Formula & Case & Method & Remark & Substitutional sulfur energy relative to the most stable sulfur state there [eV] & E(S_Cu + V_Cu pair) − E(most stable S state there) [eV] \\
\hline
S diffusion along the coincidence interface of Cu(111) with Ta-terminated trigonal Ta2N(0001) & 13:9 surface unit cells, twist angle 13.9°, in-plane strain in Ta$_2$N of -1.2% and -1.2% & PBEsol & the same calculation in r2SCAN missed its lab check; an idealized interface & 0.08 & 0.00 \\